[DFT-HSE06] Ge on Zn's site with added H near the interface of amorphous HfO2 on amorphous InGaZn4O7, 1.7 Å into the amorphous InGaZn4O7 from interface 1 (remark: one site in one model; binding against interstitial H probably comes from the glass's unlike sites, not an attraction; not checked against measurements): EB, positive when bound, relative to interstitial H 5.8 Å deep in amorphous InGaZn₄O₇, EF at the centre of the amorphous InGaZn₄O₇ gap = 0.51 eV